When a neutral vacant O site in layered alpha-lithium aluminum oxide (vs. pure elements, 28 atoms/cell) is calculated with r²SCAN+D4 (remark: doubtful: it includes the strain energy of another functional's geometry), the formation energy is 7.60 eV. We ran PBE+D3(BJ) on a neutral Se antisite on the W site (site 2 of 2) in Se8TaW3 (No. 187) (vs. pure elements, 36 atoms/cell) and found that its formation energy is 4.37 eV.